DFT results

Compound; Space group; Method; Remark; Excess of the least direct gap over the band gap by DD-r2SCANH [eV]
BaLaCuS3; #63; DD-r²SCANH with spin-orbit coupling; -; 0.22
SmGeO; #166; DD-r²SCANH; 4f levels left out; 0.56
Ba2CuO2Cl; #166; DD-r²SCANH with spin-orbit coupling; -; 0.00
LiZnP; F-43m; DD-r²SCANH with spin-orbit coupling; -; 0.69